DFT results

1. Mo₈SrC₉ in R3m, far pair: HSE12 (remark: doubtful: it includes the strain energy of another functional's geometry) pair interaction energy (negative = attractive) -0.969 eV
2. Ir₁₀Pd₂Sc₃La₆Sb₉ in P2, far pair: HSE06 hybrid DFT (remark: doubtful: it includes the strain energy of another functional's geometry) pair interaction energy (negative = attractive) 0.069 eV